First-principles data

According to r²SCAN + SOC, Ni4As3SeS4 (space group R3) has a magnetocrystalline anisotropy energy per unit volume of 0.042 MJ/m³ and a MAE of 0.016 meV per magnetic atom.